Computed values

Al2 Hf1 O6 Pb1 [Imm2] by GGA-PBEsol (remark: doubtful: it includes the strain energy of another functional's geometry) => formation energy -2.64 eV/atom
ordered GaTe0.5Se0.5 [R3m], +0.75% axial strain in the [1-100] direction by PBE+D3(BJ) => lattice constant a 3.959 Å, lattice constant c 24.25 Å, density 5.261 g/cm³, mean distance to the nearest neighbour 2.513 Å, shortest distance from Te to its first shell of neighbours 2.637 Å, longest distance from Te to its first shell of neighbours 2.641 Å
ordered Sn0.375Si0.625 [R3m] by SevenNet-0 (machine-learned potential) => bulk modulus 59 GPa
Al2 Ta1 Ti1 [P2/m] by LDA => density of states within about 0.2 eV of the Fermi level 0.882 states/eV per atom, mean Fermi velocity 3.025 10⁵ m/s
ordered W0.8Mo0.2 [I4/m] by PET-OMAD-S (machine-learned potential) => formation energy 0.00 eV/atom
Cd1 Co1 O2 [R-3m], -3.6% equibiaxial strain in (11-20), other strain components zero by MACE-MPA-0 (machine-learned potential) => energy relative to the unstrained cell 36.52 meV/atom, mean in-plane stress, positive in tension -14.64 GPa
Ge1 S4 Sb2 [I-4m2] by PET-OMat-S (machine-learned potential) => volume 23.5 Å³/atom
rosiaite-type PbSb2O6 by GGA-PBEsol => mean electron effective mass 0.40 m_e